First-principles data

Task: estimate the DFT (r2SCAN) result for ordered In0.75Ga0.25As (space group P-43m) (fixed In3GaSb4 cell).
Answer: average nearest-neighbor distance ⟨d_NN⟩ 2.746 Å and average distance from the As site to its 4 nearest neighbors 2.795 Å

Q: What does B3LYP give for NaMnSb (space group P4/nmm)?
A: The average volume per atom is 27.8 Å³ per atom.

Task: estimate the PET-OMat-S (machine-learned potential) result for BaSrSn (space group P4/nmm).
Answer: compression modulus 20 GPa

Q: What does hybrid DFT (HSE06) give for VMnGa (space group I4mm) (uniaxial strain ∥ [001]: -0.75%)?
A: The average volume per atom is 12.4 Å³ per atom.